m-ZrO2, Zr(i), q = +4 / DFT-r2SCAN (remark: such values missed their lab check, which had only other elements) / initial-state Zr 3d BE shift vs. pristine bulk (one atom, 0.0 Å from defect center): 0.52 eV / initial-state Zr 3d BE shift vs. pristine bulk (one atom, 2.7 Å from defect center): 0.79 eV / initial-state Zr 3d ΔBE referenced to the defect-free host (1 atom, distance to defect center 3.0 Å, algebraic minimum over 2 nonequivalent sites at that distance): 0.62 eV / average initial-state Zr 3d core-level shift (CLS, binding-energy scale) from pristine bulk for 2 atoms in the shell 3.0 Å from the defect center, higher in value of the shell's 2 environments: 0.75 eV / initial-state Zr 3d BE shift vs. pristine bulk (one atom, 3.2 Å from defect center): 0.56 eV / initial-state Zr 3d BE shift vs. pristine bulk (one atom, 3.3 Å from defect center): 0.83 eV